Computed values

Task: estimate the DFT-r2SCAN result for C on Si's site near the interface of SiO2 on 4H-SiC(1-100) (2.0 Å into the 4H-SiC from interface 1, at a site bonded to 4 C) (remark: one site in one model; the same calculation in HSE06 missed its lab check).
Answer: (+1/0) charge transition level above the VBM of 4H-SiC 0.26 eV and (0/-1) charge transition level above the VBM of 4H-SiC 2.51 eV